| formula | symmetry | system | method | remark | result |
|---|---|---|---|---|---|
| AlCo3WTi2Ge2 | Pm | - | DFT (PBEsol) | doubtful: the cell and its end members may not have kept one structure | Ti2WCo3Ge3–Ti2WCo3Al3 mixing energy (Amm2 endmembers as reference) 19.38 meV atom⁻¹ |
| Zn2Mg2Cu4Au | Imm2 | - | r2SCAN+SOC | - | theoretical band-gap energy 0.00 eV |
| ZnNiRhSc | F-43m | Fe(Ni) defect, 1 out of 8 | rev-vdW-DF2 | doubtful: it includes the strain energy of another functional's geometry | energy of substitution 0.84 eV |
| (100)-oriented VGeSb surface | P4/nmm | slab thickness = 3.6 Å | hybrid DFT (HSE06) | - | VBM depth below vacuum 4.48 eV |
| Zr2AgAl2 | P4/mbm | (100) surface, 9.9 Å film | vdW-DF3-opt2 | - | DOS near EF (about ±0.2 eV) 0.789 states/eV per atom |
| AgLa3Mg2 | P4/mmm | Au(Ag) defect, 1 out of 4 | DFT (PBEsol) | - | energy of substitution -1.06 eV |
| (10-11)-oriented D019 Ir3W surface | - | slab thickness = 6.4 Å | DFT (r2SCAN) | - | surface energy per unit area 3.43 J/m² |
| (10-10)-oriented AuPt surface | P63/mmc | slab thickness = 9.7 Å | MVS | doubtful | DOS near EF (about ±0.4 eV) 0.593 states/eV per atom |
| Ni3Cu2Ga | P-3m1 | Pt substituting for Cu, 1 in 12 | PBEsol+DMFT | - | maximum PM-phase persistent d-shell moment 0.105 μ_B; largest instantaneous d-shell magnetic moment 0.996 μ_B |
| InGa5Se5S | Cm | - | HSE06+D3(BJ) | - | theoretical band-gap energy 1.79 eV |
| Zn3Zr2Sc | P4/mmm | - | DFT (r2SCAN) | - | DOS near EF (about ±0.2 eV) 0.692 states/eV per atom |
| (010)-oriented Y5LaSb6 surface | C2/m | slab thickness = 13.1 Å | hybrid DFT (HSE06) | - | vacuum work function 4.04 eV |
| (100)-oriented SnPb4Te5 surface | I4/mmm | slab thickness = 4.5 Å | DFT (r2SCAN) | - | mean nearest-neighbor separation 3.022 Å; slab thickness d between the centres of the outermost atoms 2.478 Å; shortest nearest-neighbor distance 2.981 Å |
| Au2Y7Te2 | Imm2 | neutral Vac(Y) defect (next to 3 Te), 33-atom simulation cell | TM | - | DOS near EF (about ±0.4 eV) 1.001 states/eV per atom |
| HBiSe2O6 | Cmc21 | neutral Bi(Se) defect (site 2 of 2), 60-atom simulation cell | optB86b-vdW | - | total spin magnetic moment of the cell 0.999 μ_B; largest on-site spin moment 0.162 μ_B |
| double perovskite FeCa2SbO6 | - | neutral Sb(Fe) defect, 40-atom simulation cell | r2SCAN+rVV10 | not the ground state | theoretical largest gap near EF 1.360 eV; theoretical energy of the lowest unoccupied state relative to the highest occupied state 0.000 eV |
| Co2IrSc4 | R-3m | neutral Co(Ir) defect, vs. pure elements, 28 atoms/cell | DFT (PBEsol) | - | formation energy 1.35 eV |
| Ir | - | (0001) film, about 13 Å thick, with Pd for the outermost Ir | PBEsol+DMFT | - | maximum PM-phase persistent d-shell moment 0.047 μ_B; largest instantaneous d-shell magnetic moment 0.723 μ_B; quasiparticle mass renormalisation 1.028 |
| Ga2MoTi3 | Cmmm | - | SG4 | - | theoretical band-gap energy 0.00 eV |
| GaTi4C2S | P-6m2 | neutral S(C) defect, vs. pure elements, 32 atoms/cell | PET-OMat-S (machine-learned potential) | - | formation energy 0.19 eV |
| (100)-oriented CrCoAs2 surface | Pmn21 | slab thickness = 10.4 Å | DFT (r2SCAN) | doubtful | vacuum work function 4.61 eV |
| GaScO3 | C2/c | - | hybrid DFT (HSE06) | - | shortest nearest-neighbor distance 1.820 Å |
| Ti3O4 | I4/mmm | N substituting for O (4-fold site), 1 in 20 | DFT-LDA | - | DOS near EF (about ±0.4 eV) 0.346 states/eV per atom |
| Ni12Pt2Si7 | P-6 | neutral Vac(Pt) defect (site 2 of 2), vs. pure elements, 42 atoms/cell | r2SCAN+rVV10+SOC | doubtful: it includes the strain energy of another functional's geometry | formation energy 1.20 eV |
| PdRh3 | P4/mmm | Ir(Rh) defect (next to 12 Rh), 1 out of 24 | DFT-LDA | doubtful: it includes the strain energy of another functional's geometry | energy of substitution -0.19 eV |
| TaNb2Mo5 | I4/mmm | neutral Mo-on-Nb antisite, 32-atom cell | DFT (r2SCAN) | - | mean radial displacement of the defect's first coordination shell (positive outward) -0.020 Å; maximum atomic displacement in the host lattice 0.021 Å |
| Pb4Se3Te | P4/mmm | - | hybrid DFT (HSE06) | - | cell length a 4.427 Å; lattice constant c 12.54 Å; mass per unit volume 8.061 g cm⁻³; mean nearest-neighbor separation 3.087 Å; shortest nearest-neighbor distance 3.041 Å |
| B2 cobalt monosilicide | - | vanadium-on-cobalt substitution, 1 out of 16 | r2SCAN+rVV10 | - | DOS near EF (about ±0.4 eV) 0.265 states/eV per atom; near-EF spin polarization -0.90 %; total spin magnetic moment of the cell 11.81 μ_B; largest on-site spin moment 0.953 μ_B |
| GeSH2 | Cm | - | r2SCAN+rVV10 | - | theoretical largest gap near EF 2.586 eV; theoretical energy of the lowest unoccupied state relative to the highest occupied state 2.586 eV |
| (11-20)-oriented MnLa2MgO6 surface | R-3 | slab thickness = 11.0 Å | DFT (PBEsol) | - | total magnetic moment per atom 0.30 μB per atom |
| manganese aluminum (MnAl) | I41/amd | (101) surface plane, slab thickness = 13.2 Å | PBEsol+DMFT | - | maximum PM-phase persistent d-shell moment 3.480 μ_B; largest instantaneous d-shell magnetic moment 3.612 μ_B |
| Y2RhSi2 | C2/m | (010) surface, 6.3 Å film | WC | - | vacuum work function 3.32 eV |